DFT results

platinum germanide Pt2Ge (I4/mmm), at the lattice parameters of Pt2Si by DFT (PBEsol) → resistivity–mean free path product in the basal plane 17.81 10⁻¹⁶ Ω m², c-axis resistivity scaling figure of merit (ρ_0λ) 6.316 10⁻¹⁶ Ω m²
MgC2 (C2/m) by DFT (PBEsol) → average volume per atom 12 Å^3/atom
intermetallic Ta2VNi (P4/mmm) by vdW-DF3-opt1 → average volume per atom 15 Å^3/atom
intermetallic Ti3Ru (Fm-3m) by BEEF-vdW → density of states N(E) averaged over approximately E_F ± 0.2 eV 1.266 states/eV per atom, average v_F 2.961 10⁵ m/s, electron spin polarization in an energy window around E_F -15.80 %, largest atomic spin magnetic moment 1.061 μB, Drude plasma energy ħω_p averaged over directions 5.050 eV, (ρλ)_avg over directions 8.477 10⁻¹⁶ Ω m²
Be4Se3O (P-43m), +1% uniaxial strain along [110] by DFT (PBEsol) → ε_s 10
Sn7Ge4Si (P3m1), +0.8% biaxial strain in the (0001) plane by r2SCAN meta-GGA → calculated band-gap energy 0.0 eV
potassium silver bromide KAgBr2 (P4/nmm) by mBEEF → formation energy from the elements -1.2 eV per atom
AgSbS (Pmn21), on the lattice of CuSbS by r2SCAN meta-GGA (remark: without LO-TO splitting) → ω_max(Γ) 372 cm-1
palladium nickel silicide PdNiSi4 (R-3m) by DFT (PBEsol) (remark: without LO-TO splitting) → ω_max(Γ) 356 cm-1
CsKRbIrH6 (F-43m) by r2SCAN meta-GGA (remark: without LO-TO splitting) → ω_max(Γ) 2070 cm-1
tungsten digermanide (WGe2) (I4/mmm) by SevenNet-0 (machine-learned potential) → lowest ω_opt(Γ) (< 0 if imaginary) 40.96 cm-1
Zr2SSeTe2 (P3m1), at a pressure of 0.5 GPa by r2SCAN+D3(BJ) → density of states N(E) averaged over approximately E_F ± 0.2 eV 0.136 states/eV per atom